How well do first-principles methods describe Y5Ir4Si10 (P4/mbm)?

Band gap: calculated: r2SCAN 0.00 eV | experiment: 0 eV (a metal, no gap)